DFT results

Crystal; Symmetry; System; lab value; Theory; Remark; Result
Al₄NiPt₃; R3; -; -; TPSS; -; mean density of states in a window of roughly ±0.2 eV centred on EF 0.198 states/eV per atom
CoCu; R3̄m; -; -; SevenNet-0 (machine-learned potential); -; average volume per atom 11.4 Å³ per atom
S2SiO6; P21/c; on the lattice of Se2SiO6; -; DFT (LDA); -; "average nearest-neighbor distance ⟨dNN⟩ 1.576 Å; mean S-site bond distance (CN = 3) 1.553 Å"
Al₃BiO₆; Cm; -; -; DFT (LDA); -; mh* (harmonic average over directions) 1.653 m_0
W2S3Se; Cm; -; -; PBE+D3(BJ); -; mh* (harmonic average over directions) 0.670 m_0
Nb2Se3; P21/m; +2.4% uniaxial strain along [100], other dimensions held; -; DFT (PBE); -; "average nearest-neighbor distance ⟨dNN⟩ 2.594 Å; smallest first-neighbour distance of selenium 2.535 Å; distance from Se to its farthest first-shell neighbor 3.111 Å"
O₆PbSn₂Sr; I4̄2m; +2% uniaxial deformation along [001]; -; DFT (PBE); -; ⟨ε⊥⟩ -0.612 %
CCa₂Sb₂Y₂; P6̄m2; lattice fixed to that of Ca₂Y₂CAs₂; -; DFT (PBEsol); -; "average nearest-neighbor distance ⟨dNN⟩ 2.635 Å; mean Sb-site bond distance (CN = 6) 2.969 Å"
Al₂AsGaP₂; P3m1; ε_biax = -3% in the (101̄0) plane; -; DFT (LDA); -; mh* (harmonic average over directions) 0.203 m_0
Ta2HfNbCo6Al2; P3m1; -; -; MACE-MPA-0 (machine-learned potential); without LO-TO splitting; maximum zone-center phonon frequency (no LO-TO splitting) 407 cm⁻¹
SrCr2F10; C2; -; -; PBE+U; -; formation energy from the elements -3.05 eV/atom
TaMo; Pm-3m; -; -; DFT (r2SCAN); -; "ρ 13.81 g cm⁻³; average nearest-neighbor distance ⟨dNN⟩ 2.786 Å; unit-cell edge length a 3.217 Å; mean Ta-site bond distance (CN = 8) 2.786 Å"
C₃GeSi₈; Cm; -; -; PET-MAD-S 1.6 (machine-learned potential); -; average volume per atom 15.9 Å³ per atom
CoFe; P-3m1; -; CoFe (ordered CsCl type, Pm-3m): ordered moment 3.05 μB (for Fe, approximate); PW91; doubtful; "mean density of states in a window of roughly ±0.4 eV centred on EF 1.395 states/eV per atom; maximum atom-resolved spin moment 1.328 Bohr magnetons"
MoO₆W; -; freestanding sheet; -; HSEsol; doubtful; CBM depth below vacuum 8.10 eV
S₄Se₂W₃; -; freestanding sheet, under an in-plane biaxial strain of +4.5%; -; DFT (PBEsol); doubtful; CBM depth below vacuum 4.19 eV